Simulation summary

PBEsol run on Cu4Ni(1 1 0) slab (I4/m), film 4.0 angstroms in thickness finished: theoretical energy gap = 0.00 eV [measured: bulk Cu0.8Ni0.2 (alloy): band gap = 0 eV (metallic, no gap)]